Calculated properties

| Crystal | Functional | H-F distance (new bond in the second product) [Å] | H-F Mayer bond order (new bond in the second product) |
|---|---|---|---|
| the gas-phase abstraction TaF5 + H → TaF4 + HF | ωB97X-D3(BJ) | 0.93 | 0.97 |